r2SCAN predicts that Lu<sub>5</sub>Si<sub>9</sub>N<sub>17</sub> [P-42m, #111] has a magnetization M of 0.0 Bohr magnetons per atom. r²SCAN+rVV10 gives Sr3Cd2As2Se2 [Pnnm] a magnetization M of 0.0 Bohr magnetons per atom. r2SCAN predicts that TbHoIn<sub>2</sub>O<sub>6</sub> [Pmc2<sub>1</sub>, #26] (remark: 4f moments left out) has a magnetization M of 0.0 Bohr magnetons per atom. r²SCAN+rVV10 gives AcAsS [Pnma, #62] a magnetization M of 0.0 Bohr magnetons per atom. r²SCAN+U predicts that TiGe<sub>2</sub>V<sub>2</sub>O<sub>10</sub> [P4<sub>2</sub>/mnm, #136] has a magnetization M of 0.0 Bohr magnetons per atom. r2SCAN gives ZrAg<sub>2</sub>Al<sub>5</sub> [P4mm, #99] a magnetization M of 0.0 Bohr magnetons per atom. r²SCAN+rVV10 gives YSiTe<sub>3</sub> [P-1, #2] a magnetization M of 0.0 Bohr magnetons per atom. r2SCAN gives BaAc<sub>3</sub>Cu<sub>2</sub>N<sub>4</sub> [Amm2, #38] a magnetization M of 0.0 Bohr magnetons per atom.